Computed values

Task: estimate the LAK on r2SCAN geometries result for an In atom (neighbours O at 2.06, 2.09, 2.13, 2.19 and 2.34 Å; nearest metal Zn at 3.13 Å; 4.54 Å from the defect) at an O vacancy (charge +1; the missing O was bonded to 2 In and 2 Zn; nearest metals Zn at 2.0 Å, Zn at 2.0 Å, In at 2.5 Å, In at 2.7 Å and Zn at 2.8 Å) in amorphous In-Ga-Zn oxide (In:Ga:Zn = 5:1:3) (remark: a learned potential made the glass; it may ionize in a larger cell; this form is never the stable one in HSE06).
Answer: site-projected s spin magnetisation (PAW sphere) 0.004 electrons, n_p↑ − n_p↓ within the atomic PAW sphere 0.001 electrons and d component of the site-projected spin magnetisation (PAW sphere) 0.001 electrons

Q: What does HSE06 (relaxed in HSE06) give for interstitial O2 in a-InGaZnO with In:Ga:Zn = 2:1:3 (void-adjacent site average, E_F = E_CBM, vs. O2(g)) (remark: a learned potential made the glass; not checked against measurements, and a related check on crystals missed; without dispersion)?
A: The E_f (q = 0) is 1.64 eV, the E_f (q = -1) is 0.89 eV and the E_f (q = -2) is 0.22 eV.

Task: estimate the LDA result for charge-compensated Yb-doped tetragonal ZrO2 (P42/nmc) with Yb on 18.8% of cation sites and vacancies on 4.69% of O sites (zero pressure, one Zr26Yb6O61 SQS) (remark: not checked against measurements; nearer to cubic than to tetragonal).
Answer: pseudocubic short-axis length 5.069 Å, length of the middle pseudocubic axis 5.070 Å and longest pseudocubic lattice parameter 5.072 Å

Task: estimate the CCSD(T)//ωB97X-D3(BJ) result for the gas-phase dissociative ionization e⁻ + NiCpH → NiH⁺ + Cp + 2 e⁻ (remark: not checked against measurements).
Answer: E_th (thermochemical, 0 K) 11.74 eV

Q: What does HSE06 on r2SCAN geometries give for a Ga atom (neighbours O at 1.80, 1.82 and 1.86 Å; nearest metal Zn at 3.03 Å; 1.72 Å from the defect) with the most spin in its sphere at an O vacancy (charge +1; the missing O was bonded to 1 In, 1 Ga and 2 Zn; nearest metals Ga at 1.7 Å, Zn at 1.8 Å, Zn at 2.0 Å, In at 2.6 Å and Zn at 3.3 Å) in amorphous In-Ga-Zn oxide (In:Ga:Zn = 5:1:6) (remark: not checked against measurements; a learned potential made the glass; this method's Ga and In couplings were 30 to 70% too small in two measured radicals; the isotropic part lacks core polarization; this form is never the stable one in HSE06)?
A: The isotropic hyperfine coupling a_iso of gallium-69 is 599 MHz, the principal hyperfine parameter A_ii(⁶⁹Ga), smallest by absolute value is 550 MHz, the principal value of A(⁶⁹Ga) with the second-largest magnitude is 551 MHz and the principal ⁶⁹Ga hyperfine coupling constant of largest magnitude is 695 MHz.

Task: estimate the r2SCAN molecular dynamics result for a struck Si lattice atom in ordered Si0.5Ge0.5 in F-43m (11.9 eV PKA bonded to 4 Ge, 144-atom supercell, 0 K, recoil along [-1 1 0.2], 43° from the direction to a bonded neighbor, impact parameter 0.5 Å relative to the Si atom 3.9 Å ahead, single trajectory).
Answer: ΔE_pot at 36.31 fs (relative to the pristine crystal) 6.40 eV, ΔE_pot at 55.95 fs (relative to the pristine crystal) 8.87 eV, ΔE_pot at 83.05 fs (relative to the pristine crystal) 9.35 eV, ΔE_pot at 122.8 fs (relative to the pristine crystal) 10.18 eV, ΔE_pot at 187.38 fs (relative to the pristine crystal) 9.28 eV and ΔE_pot at 276.81 fs (relative to the pristine crystal) 8.61 eV

Q: What does PBEsol give for O at the (10-12)[1-210] symmetric tilt grain boundary in hcp Ru (1.46 solute atoms per nm²) (remark: the same calculation in r2SCAN missed its lab check)?
A: The most negative segregation energy among the sites, from the most stable site in bulk Ru (negative = attractive) is -1.31 eV.

Q: What does PBE0-D3(BJ)//ωB97X-D3(BJ) give for gaseous AsMe (name: methylarsenic)?
A: The first adiabatic ionization energy is 8.60 eV.

Task: estimate the HSE06 result for a Te atom occupying a Sb lattice site (TeSb) in zinc-blende GaSb in F-43m (remark: this method missed its lab check).
Answer: max. stable charge state q 1 e and minimum stable charge state 0.00 e

Q: What does DD-RSH-CAM give for C on Hf's site in monoclinic HfO2 in P21/c (remark: this charge state isn't settled)?
A: The nearest-neighbour C–O distance, charge state 0 is 1.26 Å, the C off-site displacement, q = 0 is 1.31 Å, the nearest-neighbour C–O distance, charge state -2 is 1.28 Å, the C off-site displacement, q = -2 is 1.76 Å, the nearest-neighbour C–O distance, charge state -4 is 1.44 Å and the C off-site displacement, q = -4 is 2.28 Å.

Q: What does rev-vdW-DF2//r2SCAN+rVV10 give for GaEt3 adsorbed on hydroxylated rutile SnO2(110), with 4.7 terminal OH and 4.7 bridging OH per nm² (non-dissociative adsorption, θ = 0.78 nm⁻²) (remark: not checked against measurements; the gap nearly closes, so it's sensitive to the cell and method; depends on the slab's thickness; at best metastable, as a reacted form is lower in r2SCAN+rVV10)?
A: The adsorption energy E_ads (negative = exothermic) is -0.83 eV.

Task: estimate the LDA on r2SCAN geometries result for 1/6[11-2](111) slip in GaP in F-43m (slip between the narrowly spaced planes (glide set), biaxial in-plane strain of +2%) (remark: not checked against measurements).
Answer: unstable stacking fault energy γ_usf with relaxation only normal to the slip plane 1367 mJ/m² and generalized stacking fault energy (GSFE) at the end of the slip path, relaxed only normal to the fault plane 58.3 mJ/m²

Task: estimate the rev-vdW-DF2 result for adsorbed AlH2I on Cu(111).
Answer: ΔZPE of adsorption 0.03 eV, sum of net atomic Bader charges over the adsorbate 0.27 e, work-function difference between the surface with and without the adsorbate, one adsorbate per 0.9 nm² -0.12 eV and upper end of the adsorbate's harmonic vibrational spectrum 1883 cm^-1

Q: What does ωB97M-V/SMD//B3LYP-D4 give for the aqueous Si–O cleavage intermediate of Si(OSiH3)2(OH)-OSiH3 (cluster model for SiO2) with H2SO4 as the attacking reagent (3 further explicit waters, etchant at 1 mol/L, its parts already together, associative path; at this point: adduct)?
A: The Wiberg bond order between the central Si and the leaving O is 0.35, the IAO charge on the central Si atom is 1.87 e and the IAO partial charge of the leaving oxygen atom is -0.82 e.

Q: What does r2SCAN+rVV10 give for tBuCOOH adsorbed on dried amorphous SiO2, with strained, exposed Si and 1.4 free OH per nm² (non-dissociative adsorption, θ = 0.69 nm⁻²) (remark: one small patch, and a learned potential made the glass; the surface is metastable, as it has a lower form; at best metastable, as a reacted form is lower in r2SCAN+rVV10)?
A: The deformation energy of the substrate is 1.24 eV, the adsorbate distortion energy is 0.47 eV, the interaction energy between the distorted adsorbate and distorted surface is -3.47 eV and the non-local van der Waals contribution to the adsorption energy is -0.34 eV.

Q: What does r2SCAN give for an O atom (bonded to 3 In and 1 Ga; to 2 In and 1 Ga without the defect; 3.05 Å from the defect) at an O vacancy holding one H (charge -1; as H on metal; the missing O was bonded to 4 In; nearest metals In at 1.8 Å, In at 2.0 Å, In at 2.6 Å, In at 2.8 Å and In at 3.4 Å) in amorphous 4:1:1 indium-gallium-zinc oxide (remark: such values missed their lab check; a learned potential made the glass; it may ionize in a larger cell; metals trap two of the electrons, and in HSE06 such forms are almost never as stable as charge +1)?
A: The ¹⁷O QCC (C_Q) is 3.12 MHz and the electric field gradient asymmetry parameter is 0.54.

Task: estimate the CCSD(T)//ωB97X-D3(BJ) result for the gas-phase ion-pair formation e⁻ + ZnMe(OSiH3) → Zn(OSiH3)⁻ + CH3⁺ + e⁻ (remark: not checked against measurements).
Answer: E_th (thermochemical, 0 K) 11.06 eV

Task: estimate the r2SCAN+rVV10 result for the reaction B-O + H2 → B-H + H-O of one molecule with one B-O bond in borophosphosilicate glass with three B and two P to 14 Si (modelled as Si28B6P4O75) (at one 1.35 Å bond picked for a low transition state, with the attacked B bonded to 3 O, and the leaving O to 1 B and 1 Si at an angle of 134° to the bond) (remark: the glass is a bond-switching model).
Answer: zero-point contribution to the precursor-state energy (referenced to the gas-phase molecule and pristine glass) 0.15 eV

Q: What does r2SCAN + harmonic transition-state theory give for interstitial B diffusion in TiSi in Pnma (fastest direction: [010]) (remark: not checked against measurements; most of the impurity would be trapped at vacancies, so a measured diffusivity would be lower)?
A: The log₁₀[D(100 °C)/(m² s⁻¹)] is -29.9, the log₁₀[D(400 °C)/(m² s⁻¹)] is -19.4, the log₁₀[D(800 °C)/(m² s⁻¹)] is -14.6, the diffusion activation energy Q (from the slope of the Arrhenius plot at 400 °C) is 1.74 eV and the common logarithm of the diffusion frequency factor D₀ in m²/s at 400 °C is -6.4.

Task: estimate the PBEsol result for rutile TiO2 with 1 Bi for Ti and 1 Ta for Ti in 8 formula units (lowest arrangement found, stress-free, space group Cm, the ideal rutile cell's axes a ≤ b) (remark: not checked against measurements).
Answer: lattice parameter along the a axis 4.776 Å, unit-cell edge length b 4.776 Å, c 3.039 Å, cell volume per formula unit 34.59 Å³ and largest departure of a unit-cell angle from 90° 4.0 °

Q: What does HSE06 give for the In–Si complex (In(Si)–Si(i)) in c-Si (charge 0, spin 1/2, about Cs symmetry, nucleus: Si with 4 Si at 2.36 to 2.37 Å, 4.72 Å from the atom with the most spin) (remark: probably depends on the cell's size; the isotropic part lacks core polarization)?
A: The smallest-magnitude principal value of the ²⁹Si hyperfine tensor is -81.2 MHz, the ²⁹Si A-tensor principal component of second-largest magnitude is -81.5 MHz and the ²⁹Si A-tensor eigenvalue of greatest magnitude is -87.2 MHz.

Task: estimate the r2SCAN+rVV10 result for the etch step (*N)2(*NH)SiF + H2O(g) → (*N)2SiF(OH)···*NH2 (H2O adding across the Si-N back bond (to *NH)) on β-Si3N4(0001) with OH and NH coverages of 6.0 and 6.0 nm⁻² (1.50 nm² surface cell) (remark: the surface is metastable, as it has a lower form).
Answer: newly formed Si–O bond distance in the product state 1.73 Å and newly formed N–H bond distance in the product state 1.02 Å

Q: What does scalar-relativistic r2SCAN give for a two-atom system of uncharged Al and Pb in free space (pair energy minus the sum of the isolated-atom energies, lowest state found) (remark: not checked against measurements; lacks spin-orbit coupling, which matters here)?
A: The energy relative to the separated atoms at R = 1 Å is 134.9 eV, the energy relative to the separated atoms at R = 1.1 Å is 86.86 eV, the energy relative to the separated atoms at R = 1.2 Å is 56.99 eV, the energy relative to the separated atoms at R = 1.3 Å is 37.91 eV, the energy relative to the separated atoms at R = 1.4 Å is 25.35 eV and the energy relative to the separated atoms at R = 1.5 Å is 16.86 eV.

Task: estimate the r2SCAN result for monoclinic ZrO2, space group P21/c, with Ca on 6.25% and W on 6.25% of cation sites (zero pressure, one Zr28Ca2W2O64 SQS) (remark: not checked against measurements).
Answer: average high-frequency dielectric constant ε_∞ 4.91

Task: estimate the optB88-vdW//rev-vdW-DF2 result for the reaction COH* → CO* + H* on Sc/Si-terminated ScSi(010) (axes c < a < b) (remark: the same calculation in rev-vdW-DF2 missed its lab check; the program warned about an electronic state).
Answer: forward barrier E_a,fwd, referenced to the adsorbed reactant 0.58 eV

Q: What does r2SCAN + spin-orbit coupling give for PdSbSe in P2_13 (relaxed using the r2SCAN functional)?
A: The average carrier speed at the Fermi level is 4.38 ×10⁵ m/s.

Task: estimate the HSE06 result for a Fe atom occupying an In lattice site (FeIn) in bixbyite In2O3 (In site surrounded by 6 O atoms averaging 2.19 Å away, m_tot(q = +1) = 4 μB, m_tot(q = 0) = 5 μB).
Answer: total mass-weighted distortion ΔQ (+1/0) 2.21 amu^½ Å and maximum atomic displacement between charge states +1 and 0 0.15 Å

Task: estimate the DD-r2SCAN result for a P atom occupying an O lattice site (PO) in α-Al2O3 in R-3c (μ_tot(q = +1) = 0 μB, μ_tot(q = 0) = 1 μB) (remark: a lower electronic state was found; one vibration describes it poorly; such values missed their lab check).
Answer: Huang–Rhys S of the final charge state +1 after a vertical transition at the geometry of charge state 0 30, effective phonon energy at charge +1, +1/0 configuration coordinate 64 meV, Huang–Rhys S of the final charge state 0 after a vertical transition at the geometry of charge state +1 67, effective phonon energy at charge 0, +1/0 configuration coordinate 48 meV, spectral width of the emission at T = 0 K (e⁻ capture, initial q = +1) 0.84 eV and luminescence band width at 0 K for capture of a hole by the defect with charge 0 0.56 eV

Q: What does RPBE//rev-vdW-DF2 give for splitting of SiI2(CH3)2* into co-products SiI2CH3* and CH3* on the (110) face of molybdenum (remark: the path may rise further; it probably has a faster way to split; only an estimate, as no saddle converged; further bonds break past the saddle)?
A: The forward barrier E_a,fwd, referenced to the adsorbed reactant is 0.08 eV and the E_TS − E(gas-phase reactant) is -0.13 eV.

Task: estimate the optB88-vdW//rev-vdW-DF2 result for the elementary step Al(CH3CH(CH2)CH3)Cl2* ⟶ AlCl2* + CH3CH(CH2)CH3* on Al/Ir-terminated IrAl(110) (remark: this method puts whole depositions too far uphill).
Answer: surface reaction energy ΔE, each adsorbate in its own cell -0.14 eV

Task: estimate the HSE06 on r2SCAN+rVV10 geometries result for a 4-layer stack of MoSe2 in AbA BcB CaC AcA stacking (sites lettered from the bottom, anions in capitals) (remark: not checked against measurements).
Answer: V_2 − V_1 (mean electrostatic potential at each layer's atoms, layers numbered from the bottom) -38.8 mV, V_3 − V_2 (mean electrostatic potential at each layer's atoms, layers numbered from the bottom) -47.6 mV and V_4 − V_3 (mean electrostatic potential at each layer's atoms, layers numbered from the bottom) -8.8 mV

Task: estimate the r2SCAN-D4//ωB97X-D3(BJ) result for gaseous Be(OH)2 (name: dihydroxoberyllium) (remark: not checked against measurements).
Answer: VIE 11.26 eV and first adiabatic ionization energy 11.03 eV